Simulation summary

Within r2SCAN, a Hf dopant on a Si site next to a F dopant on an O site in α-quartz silicon(IV) oxide (total magnetization (μB): 0 for q = +1, 1 for q = 0, metastable minimum for q = +1) (remark: it has rearranged away from the named sites; one charge is never the lowest (negative U)) is found to have a generalized coordinate change ΔQ, charge states +1/0 of 6.53 amu^½ Å and a max. atomic displacement, +1/0 of 0.80 angstrom.

Within HSE06, a N vacancy next to a Ca dopant on an Al site in AlN (aluminium nitride) (μ_tot(q = 0) = 0 μB, μ_tot(q = -1) = 1 μB) is found to have a generalized coordinate change ΔQ, charge states 0/-1 of 1.55 amu^½ Å and a max. atomic displacement, 0/-1 of 0.14 angstrom.

A Mg dopant on a Hf site in HfO2 (hafnium(IV) oxide) in Pca21 (μ_tot(q = -1) = 1 μB, μ_tot(q = -2) = 0 μB) was studied in DD-r²SCAN (remark: one charge is never the lowest (negative U)), where its generalized coordinate change ΔQ, charge states -1/-2 equals 3.16 amu^½ Å and its max. atomic displacement, -1/-2 equals 0.17 angstrom.

Within r2SCAN, P on Si's site next to a vacancy of C in 4H-SiC in P63mc (on the quasi-cubic site of C and the quasi-cubic site of Si, net spin 1 μB at charge +2 and 0 μB at charge +1, in a metastable form at charge +1) is found to have a generalized coordinate change ΔQ, charge states +2/+1 of 1.18 amu^½ Å and a max. atomic displacement, +2/+1 of 0.11 angstrom.

Within HSE06, a Sc dopant on a Hf site in HfZrO4 (hafnium zirconate) in Pc (μ_tot(q = +1) = 2 μB, μ_tot(q = 0) = 1 μB) (remark: the same atoms are lower as another defect) is found to have a generalized coordinate change ΔQ, charge states +1/0 of 2.57 amu^½ Å and a max. atomic displacement, +1/0 of 0.17 angstrom.

Within HISS, C on O's site in monoclinic ZrO2 in P21/c (on the O site with 3 Zr neighbours at a mean 2.09 Å, net spin 2 μB at charge +2 and 1 μB at charge +1, in a metastable form at charge +2) (remark: one charge is never the lowest (negative U)) is found to have a generalized coordinate change ΔQ, charge states +2/+1 of 2.09 amu^½ Å and a max. atomic displacement, +2/+1 of 0.12 angstrom.

Pt on Si's site next to S on Si's site in diamond cubic Si in Fd-3m (net spin 1 μB at charge -1 and 0 μB at charge -2, in a metastable form at charge -1) was studied in HSE06 (remark: it has rearranged away from the named sites; one charge is never the lowest (negative U)), where its generalized coordinate change ΔQ, charge states -1/-2 equals 2.75 amu^½ Å and its max. atomic displacement, -1/-2 equals 0.15 angstrom.

Within HISS, an interstitial Pt atom in corundum (aluminum(III) oxide) (μ_tot(q = +4) = 0 μB, μ_tot(q = +3) = 1 μB) (remark: the same atoms are lower as another defect; an unsure charge correction) is found to have a generalized coordinate change ΔQ, charge states +4/+3 of 1.63 amu^½ Å and a max. atomic displacement, +4/+3 of 0.20 angstrom.

Ir on Ga's site in zinc-blende GaAs in F-43m (net spin 2 μB at charge 0 and 3 μB at charge -1) was studied in HSE06 (remark: the spin is unsure), where its generalized coordinate change ΔQ, charge states 0/-1 equals 2.44 amu^½ Å and its max. atomic displacement, 0/-1 equals 0.10 angstrom.